DFT results

orthorhombic SrCuO₂, -3% biaxial strain in the (010) plane; HSE; V/N 13.8 Å³/atom
rhombohedral B₂NAs [R3m], on the lattice of B2NP; PET-OMat-S (machine-learned potential); lowest zone-centre optic mode frequency (negative when imaginary) 125.3 1/cm
hexagonal MnAu₅ [P6̄2m], +2.25% shear strain between [0001] and [1-100]; MS-PBEl; magnetic moment per atom 0.75 μ_B/atom
cubic Sr₆AlFeO₂ [Fm3̄m], -0.5% uniaxial strain along [111]; GGA-PBEsol; density of states N(E) averaged over approximately E_F ± 0.2 eV 1.115 states/eV per atom; DOS spin polarization near E_F -61.10 %; largest single-site spin moment (m_max) 2.757 μ_B; E_strain 0.135 meV atom⁻¹; longitudinal stress in uniaxial tension (+) or compression (−) -0.376 GPa
triclinic In₂GaAlSb₂P₂ [P1]; r²SCAN; mean Sb–neighbor distance (4 nearest neighbors) 2.731 Å
orthorhombic Hf₃Ir₆Zn₂Ga [Immm]; OFR2; density of states N(E) averaged over approximately E_F ± 0.4 eV 0.281 states/eV per atom
MgScIrSn [F-43m]; PET-OMat-S (machine-learned potential); V/N 18.0 Å³/atom
rhombohedral Sc₂SbS [R3̄m]; HSE; V/N 21.1 Å³/atom